DFT results

formula; case; theory; remark; result
a-SiO2 (4.1 OH/nm²); band of the twist of CH2 bonded to two C (one mode per cell) at the reacting site after the step O-H* + Si(nPr)(OMe)3 → O-Si(nPr)(OMe)2* + MeOH, computational cell 1.5 nm² in area; PBEsol; "such values missed their lab check in r2SCAN+rVV10; one small patch, and a learned potential made the glass; the product may have lower forms"; harmonic wavenumber 1279 cm-1
bare TiN(100) surface; "reaction [C4H7O]* + Mo(NtBu)2(NMe2)2 → NMe2* + [C4H7O]Mo(NtBu)2(NMe2)* (Mo(NtBu)2(NMe2)2 = bis(tert-butylimido)bis(dimethylamido)molybdenum) at a full inhibitor layer of butanal (bound by butanal → C4H7O* + ½ H2; 5.6 per nm²), less one molecule per cell,, 1.78 nm² of surface per supercell"; r²SCAN+rVV10; an unconfirmed saddle; "Bader charge of the reacting Ti atom at the transition state 1.96 e; Bader charge of the reacting O atom at the transition state -1.26 e; Bader charge of the reacting Mo atom at the transition state 2.17 e; Bader charge of the reacting N atom at the transition state -1.16 e"
amorphous InGaZnO4 surface with an OH density of 6.9 nm⁻²; reaction O-H* + In(acac)3 → O-In(acac)2* + Hacac (first ligand exchange), slab model with a 1.16 nm² lateral cell; r²SCAN+rVV10; "crowded by its periodic images; one patch of a glass that a learned potential made"; "Bader charge of the reacting H atom at the transition state 0.66 e; Bader charge of the reacting In atom at the transition state 2.06 e"
an isolated pair of neutral Cs and Lu atoms; lowest electronic state found, the interaction energy over the bare nuclei's repulsion; scalar-relativistic r²SCAN; not checked against measurements; "screening function (2.6 Å apart) 3.6e-05; screening function (2.8 Å apart) 7.5e-06; screening function (3 Å apart) -9.88e-06; screening function (3.25 Å apart) -2.13e-05"